β-Si3N4(0001) with 6.0 Si-H and 6.0 NH per nm², etch step (*N)2(*NH)SiH + HF(g) + H2O(g) → (*N)(*NH)SiHF + *NH + H2O(g) (HF breaking the Si-N back bond (to *N), with H2O as the proton's relay), 1.50 nm² cell by HSE06-D3(BJ)//r2SCAN+rVV10 (remark: not checked against measurements) => co-adsorption energy of both molecules before reaction (negative if bound) -0.95 eV, reaction energy (from the separated reactants to the separated products) 0.06 eV, reaction energy (from the separated reactants to the separated products, at the best site found) -0.34 eV, reaction energy (from the separated reactants to the adsorbed products, before desorption) -0.22 eV
zincblende SiGe, niobium at the silicon position (Nb<sub>Si</sub>), an ordered alloy, charge 0, spin 1/2, about D2d symmetry, nucleus: Si with 4 Ge at 2.39 to 2.40 Å, 3.97 Å from the atom with the most spin, mean of 8 alike by PBEsol on HSE06 geometries => net spin on the atom (in its Voronoi cell) 0.012 electrons
ScAl<sub>7</sub>N<sub>8</sub> (Cm), palladium at the scandium position (Pd<sub>Sc</sub>), ordered phase of the alloy, optimal growth conditions for incorporation, chemical potentials of -0.13 eV (Pd) and -3.33 eV (Sc) relative to their elemental references by r2SCAN with HSE06 band edges (remark: the host itself is unstable; the chemical potentials are unsure; not checked against measurements) => formation energy with Fermi level at valence band top (charge +2) 1.51 eV, formation energy with Fermi level at valence band top (charge +1) 2.34 eV, formation energy with Fermi level at valence band top (charge 0) 3.98 eV, formation energy with Fermi level at valence band top (charge -1) 6.99 eV, formation energy with Fermi level at valence band top (charge -2) 10.80 eV, formation energy with Fermi level in mid gap 3.98 eV
monoclinic HfO<sub>2</sub>(-111) with oxygen replaced by sulfur at 6.9 per nm², starting from the clean surface, recoil ejection of Hf from the surface, Hf sitting 1.21 Å below the top atom, 5-fold coordinated to substrate S, kicked straight out along the normal, lateral cell area 1.31 nm², 0 K by r2SCAN molecular dynamics (remark: not checked against measurements; it passes close to another atom) => threshold recoil energy (at which the Hf leaves as HfS3) 15.7 eV
I adsorbed on clean Ru(0001), coverage 1.3 nm⁻², reaction HI(g) → I(surface) + 1/2 H2(g), surface unit cell of 0.76 nm² by RPBE//r2SCAN+rVV10 (remark: r2SCAN+rVV10 missed its lab check) => mean reaction energy (from zero up to this coverage) -1.83 eV
a-InGaZnO (In:Ga:Zn = 1:1:2), O atom (bonded to 2 In and 2 Zn; 2.78 Å from the defect) at an O vacancy holding one H (charge -1; as H on metal; the missing O was bonded to 1 In and 3 Zn; nearest metals Zn at 1.7 Å, In at 1.8 Å, Zn at 2.2 Å, Zn at 2.5 Å and Zn at 3.5 Å) by HSE06 on r2SCAN geometries (remark: such values missed their lab check; a learned potential made the glass; it may ionize in a larger cell; metals trap two of the electrons, and in HSE06 such forms are almost never as stable as charge +1) => quadrupole coupling C_Q of ¹⁷O -3.03 MHz
gaseous W(CO)5(py), name: pentacarbonyl(pyridine)tungsten by ωB97M-V without VV10//ωB97X-D3(BJ) => dipole moment 8.14 D
carbon at a coherent Σ3 (111)[1-10] twin boundary in face-centered cubic iridium, interstitial, 1.3 solute atoms/nm² by PBEsol+SOC + Landauer transport (remark: the same calculation in r2SCAN missed its lab check on pure metals' clean boundaries; the solute hardly binds there; the solute's site lies off the boundary plane; may not be converged) => specific resistance added to the clean boundary's 0.039 fΩ m², specific resistance 0.177 fΩ m², mean electron reflection probability 24.3 %, Landauer conductance per area 1.373 ×10¹⁵ S/m²
Mo(acac)3 adsorbed on Mo(110) precovered with 3.4 C2H5 per nm², 1.75 nm² cell, acac: acetylacetonate by rev-vdW-DF2 (remark: this method missed its lab check on clean surfaces) => adsorption energy (negative if bound) -3.86 eV, change in adsorption energy from the clean surface (positive if weaker) 2.97 eV
gas-phase ion-pair formation e⁻ + Si(NMe2)2 → Si(NMe2)⁻ + NMe2⁺ (rearranged) + e⁻ by CCSD(T)//ωB97X-D3(BJ) (remark: not checked against measurements; a ground state's spin is unsure) => thermochemical threshold energy at 0 K 9.18 eV
gas-phase ion-pair formation e⁻ + MoO2(NH2)(iPr-amd) → MoO2(iPr-amd)⁺ + NH2⁻ + e⁻, iPr-amd: N,N'-diisopropylacetamidinato by ωB97M-V//ωB97X-D3(BJ) (remark: not checked against measurements) => thermochemical threshold energy at 0 K 9.19 eV
GaN(0001) with 75% NH<sub>2</sub> and 25% NH<sub>3</sub> on the top-layer Ga sites, F atom (in C5HF6O2, which has no bond to the surface; bonded to C; one of 6 alike) of reacted hexafluoroacetylacetone (enol) (split into C5HF6O2 (with no bond to the surface) and H (on N)), at a coverage of 0.95/nm² by r2SCAN on r2SCAN+rVV10 geometries (remark: the slab has an unscreened polarization field; other products may be lower) => Bader charge of F (ground state) -0.67 e, Bader charge of F (with the core hole, counting its charge) 0.07 e, adsorbate's gain of Bader electrons with the core hole (which overstates the charge transfer) 0.07, range of the initial-state F 1s shifts over the like atoms (highest less lowest) 0.34 eV
the reaction TiCpCl3* → Ti(cyclo[CCHCHCHCH])Cl3* + H* on Si-terminated C54-TiSi2(111) precovered with 3.7 N(CH3)2 per nm², 1.36 nm² cell by RPBE//rev-vdW-DF2 (remark: the layer rearranges into a higher form than its reference, and a lower one may exist; the reactant is unbound in this method, so this means little) => activation barrier from the adsorbed reactant 3.52 eV
α-Al<sub>2</sub>O<sub>3</sub> (R-3c), carbon at the aluminum position paired with fluorine at the oxygen position (C<sub>Al</sub>–F<sub>O</sub>), charge +1, spin 1/2, about C1 symmetry, nucleus: Al with 6 O at 1.77 to 2.15 Å, 3.12 Å from the atom with the most spin by PBEsol on HSE06 geometries (remark: the isotropic part lacks core polarization) => isotropic ²⁷Al hyperfine coupling a 21.1 MHz, axial ²⁷Al hyperfine coupling b (A∥ = a + 2b) 1.60 MHz
amorphous oxide of In and Ga in the atomic ratio 2:1, O atom (neighbours Ga at 1.95 Å (which has 5 O), In at 2.11 Å (6 O), In at 2.22 Å (6 O), In at 2.26 Å (6 O); 2.74 Å from the defect) at interstitial H (charge -1; as H on metal; nearest metals In at 1.9 Å, In at 1.9 Å, Ga at 2.6 Å, In at 3.2 Å and Ga at 3.3 Å) by r2SCAN meta-GGA (remark: such values missed their lab check; a learned potential made the glass; usually not the lowest form at this charge; includes a lasting rearrangement of the glass; the sign means little, as η is near 1) => quadrupole coupling C_Q of ¹⁷O 1.89 MHz, field-gradient asymmetry η 0.98
HfZrO<sub>4</sub> (Pc), carbon at the oxygen position paired with yttrium at the hafnium position (C<sub>O</sub>–Y<sub>Hf</sub>), polar orthorhombic phase, Hf and Zr in alternate (001) planes, charge -1, at a 4-fold site of O, C1 symmetry, local vibrational mode: the only one, an asymmetric Zr-C-Hf stretch by r2SCAN meta-GGA => share of the mode's kinetic energy (on the defect's C) 0.82
C-substituted BAs (F-43m, B-site dopant fraction 3.12%, dopant concentration 1.1×10²¹ cm⁻³), periodic charge-neutral doping, pristine r2SCAN lattice constants, SOC not included by r2SCAN meta-GGA (remark: not checked against measurements) => Fermi level above the conduction band edge (undoped host with as many electrons in jellium) 0.301 eV
reaction SiH<sub>2</sub>(SiH<sub>3</sub>)-SiH<sub>3</sub> + OH⁻ (Si-Si cleavage, aqueous, Si cluster model), no additional explicit waters, 1 M etchant, associative pathway by LC-ωPBE-D3(BJ)/SMD//B3LYP-D4 (remark: this method missed its lab check; no saddle was found, so a constrained structure stands in for it; with so few waters the separated reactants lie too high, so the etchant seems too reactive) => Gibbs energy of the second transition state relative to the separated reactants (Si-Si breaks, 25 °C) 18.6 kJ/mol
amorphous In-Zn oxide (In:Zn = 2:1), O atom (bonded to 3 In and 1 Zn; 3.08 Å from the defect) at an O vacancy holding one H (charge -1; as H on metal; the missing O was bonded to 3 In; nearest metals In at 1.8 Å, In at 2.1 Å, In at 2.7 Å, In at 3.5 Å and In at 3.6 Å) by HSE06 on r2SCAN geometries (remark: such values missed their lab check; a learned potential made the glass; it may ionize in a larger cell; metals trap two of the electrons, and in HSE06 such forms are almost never as stable as charge +1) => quadrupole coupling C_Q of ¹⁷O -2.15 MHz
a-InGaZnO (In:Ga:Zn = 1:4:1), Zn atom (bonded to 4 O at 1.85 to 2.07 Å), undefected host, quenched structure no. 7 by r2SCAN with semicore states (remark: such values missed their lab check; a learned potential made the glass) => quadrupole coupling C_Q of ⁶⁷Zn 41.2 MHz
amorphous In-Ga-Zn oxide (In:Ga:Zn = 5:1:6), O atom (bonded to 3 In; 3.16 Å from the defect) at interstitial H (charge -1; as a hydroxyl; nearest metals In at 2.6 Å, In at 2.6 Å, In at 2.6 Å, Ga at 2.7 Å and Zn at 2.9 Å) by HSE06 on r2SCAN geometries (remark: such values missed their lab check; a learned potential made the glass; it may ionize in a larger cell; metals trap two of the electrons, and in HSE06 such forms are almost never as stable as charge +1; includes a lasting rearrangement of the glass) => quadrupole coupling C_Q of ¹⁷O 5.97 MHz
amorphous oxide of In and Zn in the atomic ratio 1:2, O atom (bonded to 1 In and 3 Zn; 3.40 Å from the defect) at an O vacancy holding two H (charge 0; as two H on metals; the missing O was bonded to 2 In and 1 Zn; nearest metals Zn at 1.8 Å, In at 1.9 Å, In at 2.4 Å, In at 3.1 Å and Zn at 3.6 Å) by HSE06 on r2SCAN geometries (remark: such values missed their lab check; a learned potential made the glass) => quadrupole coupling C_Q of ¹⁷O -3.80 MHz
amorphous SiO2 with 4.1 F per nm², ligand transfer F* + AlH(CH3)2 → H* + AlF(CH3)2, which hands H to a top Si atom (originally bonded to 3 O and 1 F), 1.45 nm² cell by rev-vdW-DF2//r2SCAN+rVV10 (remark: r2SCAN+rVV10 missed its lab check on barriers; a higher saddle may lie on the way; one patch of a glass that a learned potential made; the surface is metastable, as it has a lower form) => activation barrier (from the adsorbed state) 0.34 eV, transition-state energy (relative to the separated reactants) -0.23 eV, reverse barrier (from the adsorbed products) 0.50 eV, overall barrier (largest rise from any state to a later one, desorption included) 0.34 eV
alpha-quartz GeO<sub>2</sub> (P3<sub>1</sub>21), yttrium at the germanium position (Y<sub>Ge</sub>), charge 0, spin 1/2, about C1 symmetry, nucleus: Ge with 4 O at 1.73 to 1.74 Å, 4.43 Å from the atom with the most spin by r2SCAN on HSE06 geometries (remark: a lower, rearranged state exists) => quadrupole coupling eQVzz/h of ⁷³Ge 7.37 MHz, net spin on the atom (in its Voronoi cell) 0.000 electrons
C vacancy near the interface of a SiO<sub>2</sub> layer on 4H-SiC(1-100), in 4H-SiC, 2.0 Å from interface 1, site coordinated by 4 Si by HSE06 hybrid DFT (remark: one site in one model; this method missed its lab check) => transition level above valence band of 4H-SiC (0/-2) 2.89 eV, transition level below conduction band of 4H-SiC (0/-2) 0.25 eV, transition level above valence band of amorphous SiO2 (0/-2) 5.04 eV, transition level below conduction band of amorphous SiO2 (0/-2) 2.43 eV
surface decomposition of CH<sub>2</sub>CCHC(CH<sub>2</sub>)O* to CH<sub>2</sub>C(O)CHCCH* + H* on the Al termination of NiAl(100) by optB88-vdW//rev-vdW-DF2 (remark: the same calculation in rev-vdW-DF2 missed its lab check) => activation barrier from the adsorbed reactant 0.61 eV
HI on Si-terminated Mo<sub>3</sub>Si(110) with 5.9 I atoms per nm² preadsorbed, 1.35 nm² surface supercell by rev-vdW-DF2 => I-H bond length within the adsorbate 1.64 Å
decomposition of surface-bound TaCl<sub>5</sub> to surface-bound TaCl<sub>4</sub> and Cl on Al-terminated Al<sub>3</sub>Ta(110) bearing an Cl precoverage of 7.2 per nm², 1.4 nm² surface supercell by harmonic transition-state theory on r2SCAN+rVV10//rev-vdW-DF2 (remark: the same calculation in rev-vdW-DF2 missed its lab check on clean surfaces' barriers; the surface itself rearranges; the layer rearranges into a lower form than its reference; the barrier may be far too high, as the path may not begin at the reactant's lowest pose; counts from the reactant's rearranged layer; may include a further rebuilding of the surface; DFT didn't follow the whole path; may be too fast, as any rise to the separated fragments isn't counted) => log10 of the forward rate constant in s⁻¹ (200 °C) -1.7, log10 of the forward rate constant in s⁻¹ (300 °C) 0.7, log10 of the forward rate constant in s⁻¹ (400 °C) 2.4
glassy GeS<sub>2</sub>, reaction S-S + HCl → S-Cl + H-S of one molecule with one S-S bond, typical single bond, r = 2.06 Å, attacked S (1 S, 1 Ge), leaving S (1 S, 1 Ge, 94° to the bond) by PBE0-D3(BJ) on r2SCAN+rVV10 geometries (remark: the same calculation in r2SCAN+rVV10 missed its lab check on reaction energies; a learned potential made the glass) => reaction energy (from the free gas and the empty glass, negative if favourable) 0.38 eV
amorphous As2Se3, one Ar atom, at one cell's bottleneck, centred 1.73 Å from the nearest atom of the undisturbed glass, closest contact Ar to As 3.21 Å, at the transition state by r2SCAN+rVV10 (remark: a learned potential made the glass; the top is approximate, as no saddle converged) => Bader charge of Ar -0.05 e, largest displacement of an atom of the glass 1.54 Å, strain energy of the glass 0.73 eV
aqueous-phase silicon–nitrogen bond scission by two HF in silicon nitride modeled as the Si(NHSiH<sub>3</sub>)(OH)<sub>2</sub>-NHSiH<sub>3</sub> cluster, associative reaction path, 1 M etchant as a preformed complex, 3 added explicit waters by r2SCAN-D4/SMD//B3LYP-D4 (remark: this method missed its lab check; ωB97M-V's Si-N barriers are far below those from measured etch rates) => Gibbs energy barrier at 25 °C (largest rise from the reactants or any minimum reached first) 46.2 kJ/mol, log10 of the Eyring rate per bond in s⁻¹ (25 °C, 1 mol/L of preassociated etchant) 4.7
HCHO* → HCO* + H* on Rh(111) already carrying 3.0 × 10¹⁴ PF<sub>3</sub>/cm², 1.01 nm² surface supercell by r2SCAN+rVV10//rev-vdW-DF2 (remark: the same calculation in rev-vdW-DF2 missed its lab check on clean surfaces' barriers; any barrier to entering the layer is left out; the slab's lower magnetic state isn't used) => energy of the transition state relative to the gas-phase reactant -1.31 eV